A defect pair of an Al substitutional and the Li interstitial (Al_Ge–Liᵢ) in Ge (at the measured lattice, charge 0, atom: Ge with 3 Ge at 2.44 to 2.48 Å, 1 Al at 2.48 Å and 1 Li at 2.80 Å, 2.5 Å from the defect) was studied in r2SCAN, where its Bader charge of Ge (ground state) equals -0.54 e and its change in the Bader charge of Ge (from the perfect crystal) equals -0.54 e. A defect pair of a Ge-on-Al substitution and a Sc-on-Al substitution (GeAl–ScAl) in aluminum nitride (AlN) (charge +1, atom: Ge with 4 N at 1.85 to 1.89 Å, part of the defect) was studied in r2SCAN, where its Bader charge of Ge (ground state) equals 2.03 e.